Simulation summary

[r²SCAN] In2Ir2O7 (space group Fd-3m, #227): B0 = 215 GPa
[PET-OMat-S (machine-learned potential)] Sn2Ge8S2TeSe7 (space group Pm, #6): B0 = 33 GPa
[GGA-PBEsol] Ta4MnSi (space group P4/mcc, #124): B0 = 218 GPa
[SevenNet-l3i5 (machine-learned potential)] CoCuSnBi (space group P3m1, #156): B0 = 92 GPa
[PET-OMat-S (machine-learned potential)] AgHg2GaS4 (space group I-42m, #121): B0 = 54 GPa
[GGA-PBEsol] Zn2PCl (space group I-42d, #122): B0 = 50 GPa
[GGA-PBEsol] PtNi2CuAl2 (space group P4mm, #99): B0 = 187 GPa
[DFT-LDA] NbAg3 (space group Fm-3m, #225): B0 = 174 GPa
[PET-OMat-S+D3(BJ) (machine-learned potential)] InBiS (space group C2/m, #12): B0 = 19 GPa
[GGA-PBEsol] TaNbW4Mo2 (space group P-4m2): B0 = 281 GPa
[GGA-PBEsol] AgSbTe (space group C2/m, #12): B0 = 40 GPa
[vdW-DF2] Sr2Ba3CaN2Sb2 (space group Fmmm, #69): B0 = 40 GPa
[PET-OMat-S (machine-learned potential)] V4GaGe (space group P4/mmm, #123): B0 = 165 GPa
[PET-OMAD-S (machine-learned potential)] CaLa2Ag2Al7 (space group R3m, #160): B0 = 69 GPa
[r²SCAN] Al5AsTe4 (space group Immm, #71): B0 = 61 GPa
[GGA-PBEsol] V2Mo13 (space group P-1, #2): B0 = 270 GPa